Ruddlesden–Popper Sr3Ti2O7 in I4/mmm / r²SCAN / theoretical density: 5.04 g/cm^3 / decomposition energy ΔE$_{d}$ (compound minus competing phases): -2 meV/atom / energy of cohesion: 6.28 eV per atom
corundum-type indium oxide / r²SCAN / total magnetic moment per atom: 0.00 μB/atom
Mn$_{4}$P$_{2}$S in No. 166 / r2SCAN+rVV10 / theoretical density: 4.52 g/cm^3 / energy of cohesion: 4.09 eV per atom
Se in C2/c / r2SCAN+D3 / total magnetic moment per atom: 0.00 μB/atom
Tl$_{2}$LaBr$_{5}$ in No. 55 / PBE / total magnetic moment per atom: 0.00 μB/atom
tricobalt carbide in No. 62 / r²SCAN / total magnetic moment per atom: 0.98 μB/atom
SnTe$_{2}$S$_{6}$ in No. 148 / r2SCAN+rVV10 / theoretical density: 3.95 g/cm^3 / decomposition energy ΔE$_{d}$ (compound minus competing phases): 47 meV/atom / energy of cohesion: 3.12 eV per atom
KI in P63/mmc / HSE06 / calculated lowest direct bandgap: 4.78 eV; vs expt.: KI (rocksalt, Fm-3m): band gap = 6.0 eV
cubic perovskite potassium nickel trifluoride, double counting: following, kelvin: 600 / PBEsol+DMFT at 600 K / smaller of the magnetic-ion shares of the valence and conduction band edge states in DMFT, taken as 0 when no gap exists or a wide band sets it: 87 %
BaCaSi in No. 62 / r²SCAN / volume per atom: 33.1 Å^3/atom
CrNbN2 in P-6m2, no spin / PBE / theoretical density: 7.45 g/cm^3 / energy of cohesion: 6.07 eV per atom / D(E$_{F}$): 0.76 per eV per atom
GdZrSb in No. 139 / r²SCAN / theoretical density: 7.92 g/cm^3 / energy of cohesion: 5.01 eV per atom / D(E$_{F}$): 0.84 per eV per atom
BiInTe$_{3}$ in No. 156 / r2SCAN+rVV10 / energy per unit area required to peel a layer from the bulk: 18.3 meV/Å²
CsTl2GaF6 in P21/c / HSE06 / calculated bandgap: 5.75 eV
CuPdO2 in Pmmm, double counting: following, kelvin: 600 / PBEsol+DMFT at 600 K, paramagnetic / paramagnetic DMFT band gap: 0.3 eV / largest long-lived local moment along one axis in paramagnetic DMFT: 0.8 μ_B / maximum root-mean-square z component of the instantaneous local moment in DMFT: 0.95 μ_B
LiHfPtIn in F-43m / r²SCAN / volume per atom: 16.9 Å^3/atom
Cs$_{2}$CuInBr$_{6}$ in No. 139 / HSEsol / calculated lowest direct bandgap: 1.71 eV / theoretical density: 4.88 g/cm^3 / decomposition energy ΔE$_{d}$ (compound minus competing phases): 40 meV/atom
Mn$_{5}$Br$_{4}$Cl$_{8}$ in No. 1 / r2SCAN+rVV10 / calculated bandgap: 0.23 eV
NaPrTc2O6 in Pmn21 / r²SCAN / theoretical density: 6.40 g/cm^3 / decomposition energy ΔE$_{d}$ (compound minus competing phases): -23 meV/atom
RaPd2As2 in I4/mmm / r²SCAN / volume per atom: 23.6 Å^3/atom
sodium tetrachlorobismuthate in No. 88 / r2SCAN+rVV10 / theoretical density: 4.07 g/cm^3 / decomposition energy ΔE$_{d}$ (compound minus competing phases): 42 meV/atom / energy of cohesion: 2.98 eV per atom
Ca2(CN2)Te in P2/m / DD-RSH-CAM with spin-orbit coupling / calculated bandgap: 2.67 eV
MgAl$_{2}$SnP$_{4}$ in No. 82 / r2SCANh / heat of formation: -0.58 eV per atom
TiFe2P2 in I4/mmm / r²SCAN / shear modulus: 112 GPa / modulus of elasticity in tension: 287 GPa
CaAgUCl$_{6}$ in No. 147 / r2SCAN+rVV10 / volume per atom: 22.7 Å^3/atom
Na2GeO3 in Cmc21 / r²SCAN / total magnetic moment per atom: 0.00 μB/atom
Nb$_{2}$I$_{5}$Br$_{3}$ in No. 1, gap: HSE06, wavelength: 589, thickness: 500 / r2SCAN+D4 with independent particles and HSE06's gap, at 589 nm / n at 589 nm: 3.21 / 589 nm birefringence: 0.977
Sm$_{2}$ScN$_{3}$ in No. 164 / PBE (remark: 4f levels left out) / calculated bandgap: 0.00 eV
cubic KClO4 in F-43m / r²SCAN / theoretical density: 2.22 g/cm^3 / decomposition energy ΔE$_{d}$ (compound minus competing phases): 86 meV/atom / energy of cohesion: 2.93 eV per atom; vs expt.: density = 2.177 g/cm³ (cubic, 613 K, X-ray density, X-ray powder diffraction)
KInTe$_{2}$ in No. 140 / HSE06 / total magnetic moment per atom: 0.00 μB/atom
SnHgTl2Te4 in I-42m, #121 / HSE06 / total magnetic moment per atom: 0.00 μB/atom
lithium manganese silicate in No. 8 / r2SCAN+U / total magnetic moment per atom: 0.00 μB/atom